First-principles data

formula, space group, system, theory, result
V2WMo2, R-3m, -, r²SCAN, lattice constant a 4.349 Å; c 13.42 Å; mass density 10.82 g/cm3; average nearest-neighbour interatomic distance 2.655 Å
HfSi4C4Sn, #8, "under biaxial strain of +3% in the (001) plane, other dimensions fixed", GGA-PBEsol, energy relative to the unstrained structure 24.32 meV atom⁻¹; average of the two in-plane principal stresses (tension taken as positive) 9.001 GPa
LaCoZn3 intermetallic, #221, pressurized to 10 GPa, r²SCAN, lattice constant a 4.440 Å; mass density 7.475 g/cm3; average nearest-neighbour interatomic distance 2.404 Å; d_min(Zn–first shell) 2.220 Å; longest Zn–neighbour distance in the first coordination sphere 2.220 Å; relative volume variation -9.390 %
Rb2TlAs (rubidium thallium arsenide), #38, -, SevenNet-0 (machine-learned potential), lowest optical-branch frequency at the BZ center (negative for an imaginary mode) 34.39 cm⁻¹